crystal; symmetry; system; functional; remark; ionization potential [eV]; experiment
AsGa2InSb2(100); Imm2, #44; thickness t = 8.6 Å; TASK; -; 4.91; -
Na4Se4Sn(001); P-42_1c, #114; thickness t = 10.9 Å; DFT-r2SCAN; -; 5.91; -
F6SnSr(001); Fm-3m, #225; thickness t = 8.7 Å; PBEsol+D3(BJ); -; 9.09; -
RaO; Fm-3m; (110) surface, 22.1 Å film; TPSS; -; 2.40; -
low cristobalite (O2Si); -; (001) surface plane, thickness t = 7.0 Å; DFT (LDA); -; 8.31; O2Si (amorphous): ionisation energy = 9.4 eV
Ag2BeS4Sn(100); I-42m, #121; thickness t = 7.9 Å; mBEEF; -; 5.66; -
FMg2N(001); I4_1/amd, #141; thickness t = 7.5 Å; DFT-PBEsol; -; 4.10; -
Cs4KH5; -; (11-20) film, about 9 Å thick (on the ordered crystal's own axes), with Rb for the outermost Cs; DFT-r2SCAN; -; 3.43; -
CaPS3; R-3, #148; 2D form, thickness of 3 layers; HSE06+D3; -; 7.52; -
orthorhombic inverse perovskite OSiSr3(001); -; thickness t = 10.6 Å; DFT-HSE06; -; 1.99; -
CdPbSe2(10-10); P6_3mc, #186; thickness t = 11.0 Å; rSCAN; -; 5.59; -
HgMg2Se5Zn2(100); I-4m2, #119; thickness t = 4.1 Å; DFT-PBEsol; -; 5.59; -
Mg2Se3TeZn2(010); Cm, #8; thickness t = 6.3 Å; MS1; -; 5.87; -
Cd2O4Sn(010); C2/m, #12; thickness t = 8.2 Å; DFT (LDA); -; 6.03; -
WMo3Se4Te4; -; neutral Mo-on-Se antisite (site 3 of 4) in a sheet, 72-atom cell; HSEsol; doubtful; 5.47; -
stibnite Sb2S3; Pnma; sheet, 2 layers; r2SCAN+D3(BJ); -; 5.61; -